Calculated properties

At the r2SCAN+rVV10 level, the NaPb4S5 (100) surface (No. 87) shows an E_vac − EF of 4.79 eV.